{"compound": "uncharged aqueous species [Ru(C2H4NO2)(OH)(H2O)3]", "system": "octahedral, singlet, ligand bound by 1 amine N and 1 carboxyl O; ligand, in any protonation state: glycinate", "method": "ωB97M-V/SMD//B3LYP-D4 with no outer waters", "intrinsic atomic orbital (IAO) charge of the Ru atom [e]": 0.83, "IAO charge of glycinate [e]": -0.53, "average intrinsic atomic orbital (IAO) charge per coordinated water molecule [e]": 0.13, "IAO charge on the hydroxide ligand [e]": -0.69, "charge of the most positive hydrogen atom in the intrinsic atomic orbital basis [e]": 0.430}
{"compound": "[Ru(C3H4N2)2(OH)(H2O)3]²⁺(aq)", "system": "octahedral, doublet, ligand bound by 2 ring N, protonated at ring N ×2; ligand, in any protonation state: pyrazole", "method": "ωB97M-V/SMD//B3LYP-D4 with no outer waters", "intrinsic atomic orbital (IAO) charge of the Ru atom [e]": 1.26, "mean intrinsic atomic orbital charge per pyrazole ligand [e]": 0.31, "average intrinsic atomic orbital (IAO) charge per coordinated water molecule [e]": 0.19, "IAO charge on the hydroxide ligand [e]": -0.45, "charge of the most positive hydrogen atom in the intrinsic atomic orbital basis [e]": 0.445, "spin population ρs(Ru)": 0.85}